Mo3S3SeTe2 (Cm) / LDA (remark: doubtful: it includes the strain energy of another functional's geometry) / formation energy: -0.75 eV atom⁻¹
orthorhombic FeCo5Al3Si3 (Imm2) / MACE-MPA-0 (machine-learned potential) / formation energy: -0.58 eV atom⁻¹
orthorhombic TaNb2Pt3Al6 (Cmmm) / HISS / average volume per atom: 15.4 Å3/atom
AlGaSe5 (I-4) / PBEsol / speed of sound (shear waves, polycrystal): 2.201 km/s / elastic Debye temperature θD: 250.4 K
tetragonal Ti4WIn3 (P4/mmm) / PBEsol / bulk modulus K: 120 GPa
monoclinic Na2LaScSeS3 (Pm) / r²SCAN / lattice constant a: 7.021 angstrom / lattice parameter b: 4.037 angstrom / c-axis length: 7.090 angstrom / ρ: 3.559 g/cc / mean nearest-neighbour distance: 2.752 angstrom / angle between the a and c axes of the conventional cell: 109.9 °
Pd3CuAu2In6 (R-3) / r²SCAN / min. optical phonon freq. at Γ (imag. as negative): 44.34 cm⁻¹
orthorhombic Rb2PbAs2 (Ibam) / PET-OMat-S (machine-learned potential) / bulk modulus K: 15 GPa
Y2S (P63mc) / r2SCAN+SOC / average volume per atom: 26.1 Å3/atom
delafossite YCuO2 (R-3m) / HSE06 / average volume per atom: 15.3 Å3/atom
monoclinic CdZn3W4O16 (P2) / PET-OMAD-S+D3(BJ) (machine-learned potential) / average volume per atom: 11.1 Å3/atom
tetragonal SnGe7 (I-42m) / HSE06 (remark: doubtful: it includes the strain energy of another functional's geometry) / formation energy: 0.03 eV atom⁻¹